Calculated properties

- RbPbSbBr2Cl4 in #5: vdW-DF3-opt1 enthalpy of mixing ΔH_mix from the P312 end members RbPbSbCl6 and RbPbSbBr6 -1.714 meV/atom